First-principles data

DD-RSH-CAM run on CdSnO3 in #148, lattice fixed to that of MgSnO3 finished: theoretical VBM–CBM gap = 4.61 eV [measured: unstrained CdSnO3 (ilmenite, R-3): band gap = 3.07 eV]
r2SCAN run on MnPd11 in #71, magnetic moments reversed on every other (001) plane (remark: doubtful: it includes the strain energy of another functional's geometry) finished: E − E_FM (FM-initialized reference) = 50.64 meV per Mn atom
r2SCAN run on Nb2Mo5 in C2/m finished: formation energy per atom = -0.10 eV/atom
PBEsol run on TiWMoCo in #44, under uniaxial strain of -0.5% in the [010] direction finished: lattice parameter a = 3.142 Å, lattice parameter b = 4.231 Å, cell length c = 8.570 Å, calculated density = 11.27 g/cc, mean nearest-neighbour distance = 2.635 Å, shortest center-to-vertex distance in the W coordination polyhedron = 2.635 Å
r2SCAN run on Mg2SSe in I41/amd finished: calculated density = 3.497 g/cc, mean nearest-neighbour distance = 2.600 Å, lattice parameter a = 5.336 Å, cell length c = 10.65 Å, avg. NN distance at the Mg site (6 neighbors) = 2.667 Å
HSE06 run on TaCo2In in P4/mmm finished: mean density of states in a window of roughly ±0.2 eV centred on E_F = 0.234 states/eV per atom, spin polarisation of the electronic states near the Fermi level = 44.59 %, largest local spin magnetic moment μ_spin = 1.429 μB
MACE-MPA-0 (machine-learned potential) run on Y2TiHf3Ir6 in #71 finished: formation energy per atom = -0.82 eV/atom
rev-vdW-DF2 run on Y3Sc3C2 in #5 (remark: doubtful: the average over energy may be far from the value at the Fermi level itself, and can even change the other way) finished: mean density of states in a window of roughly ±0.2 eV centred on E_F = 1.199 states/eV per atom